Simulation summary

DFT-r2SCAN gives Co$_8$Cu in I4/mmm a total magnetic moment per atom of 1.64 Bohr magnetons per atom.

DFT-r2SCAN predicts that Sc$_2$NCl in R$\bar{3}$m has a total magnetic moment per atom of 0.00 Bohr magnetons per atom.

DFT-HSE06 gives GeSi$_7$ in P$\bar{4}$3m a total magnetic moment per atom of 0.00 Bohr magnetons per atom.

DFT-r2SCAN predicts that Sc$_2$MoO$_4$(TeO$_3$)$_2$ in P2$_1$/c has a total magnetic moment per atom of 0.00 Bohr magnetons per atom.

r2SCAN+rVV10 gives alpha-NaFeO2-type KErSe$_2$ (remark: 4f moments left out) a total magnetic moment per atom of 0.00 Bohr magnetons per atom.

DFT-r2SCAN gives KCa(CO$_3$)F (potassium calcium carbonate fluoride) in P$\bar{6}$m2 a total magnetic moment per atom of 0.00 Bohr magnetons per atom.

r2SCAN+rVV10 predicts that BiPd$_2$Te$_3$ in P$\bar{3}$m1 has a total magnetic moment per atom of 0.00 Bohr magnetons per atom.

DFT-r2SCAN gives ZrFe$_4$Al$_8$ in I4/mmm a total magnetic moment per atom of 0.49 Bohr magnetons per atom.

DFT-r2SCAN predicts that BiInO$_4$ in Cmmm has a total magnetic moment per atom of 0.00 Bohr magnetons per atom.

r2SCAN+U gives Magnéli phase V$_8$O$_{15}$ a total magnetic moment per atom of 0.43 Bohr magnetons per atom.

DFT-r2SCAN gives ZnSb$_2$O$_5$ in Pbca a total magnetic moment per atom of 0.00 Bohr magnetons per atom.

DFT-HSE06 gives Ba$_3$NiTa$_2$O$_9$ (barium nickel tantalate) in P$\bar{3}$m1 (remark: the magnetic order is undecided) a total magnetic moment per atom of 0.00 Bohr magnetons per atom.

DFT-r2SCAN predicts that Cu7Si in Fm-3m has a total magnetic moment per atom of 0.00 Bohr magnetons per atom.

r2SCAN+U+rVV10 gives VMoO$_5$ (vanadyl molybdate) in P4/n a total magnetic moment per atom of 0.00 Bohr magnetons per atom.

DFT-r2SCAN predicts that Cr2B3 in Cmcm has a total magnetic moment per atom of 0.00 Bohr magnetons per atom.

DFT-r2SCAN gives MnTiO$_3$ (manganese(II) titanate) in Pnma a total magnetic moment per atom of 0.00 Bohr magnetons per atom.

DFT-r2SCAN predicts that Y4RuGa12 in Im-3m has a total magnetic moment per atom of 0.00 Bohr magnetons per atom.

DFT-r2SCAN gives TiPo in P6$_3$/mmc a total magnetic moment per atom of 0.00 Bohr magnetons per atom.

r2SCANh gives vanadium dioxide(B) (remark: the magnetic order is undecided) a total magnetic moment per atom of 0.33 Bohr magnetons per atom.

DFT-r2SCAN predicts that Zr$_2$Ge in I4/mcm has a total magnetic moment per atom of 0.00 Bohr magnetons per atom.

DFT-HSE06 gives Li$_5$TiAs$_3$ in C2/c a total magnetic moment per atom of 0.00 Bohr magnetons per atom.

r2SCAN+U+rVV10 predicts that CoSb2O3Br2 in P-1 has a total magnetic moment per atom of 0.00 Bohr magnetons per atom.

DFT-PBEsol gives Ir3Sn7 in Im-3m a total magnetic moment per atom of 0.00 Bohr magnetons per atom.

DFT-r2SCAN gives A15 niobium-germanium (remark: the magnetic order is undecided) a total magnetic moment per atom of 0.13 Bohr magnetons per atom.

DFT-r2SCAN gives SrPt4Ge2 in P42/mnm a total magnetic moment per atom of 0.00 Bohr magnetons per atom.

DFT-r2SCAN gives K$_2$ZnO$_2$ in Ibam a total magnetic moment per atom of 0.00 Bohr magnetons per atom.

DFT-r2SCAN gives La$_3$RuSi$_3$ in C2/m (remark: the magnetic order is undecided) a total magnetic moment per atom of 0.00 Bohr magnetons per atom.

HSEsol predicts that Sr$_2$PtB$_{10}$ in Pbam has a total magnetic moment per atom of 0.00 Bohr magnetons per atom.

r2SCAN+rVV10 predicts that hexagonal La2O3 in P-3m1 has a total magnetic moment per atom of 0.00 Bohr magnetons per atom.

DFT-r2SCAN predicts that ScTaC in P$\bar{3}$m1 has a total magnetic moment per atom of 0.00 Bohr magnetons per atom.

r2SCANh gives Li$_2$CeN$_2$ in P$\bar{3}$m1 a total magnetic moment per atom of 0.00 Bohr magnetons per atom.

DFT-r2SCAN predicts that beta-Mn$_3$Al$_9$Si has a total magnetic moment per atom of 0.41 Bohr magnetons per atom.